Simulation summary

Q: What does MACE-MPA-0 (machine-learned potential) give for Fe$_6$Al$_3$VSi$_2$ (#65)?
A: The formation energy is -0.44 eV per atom.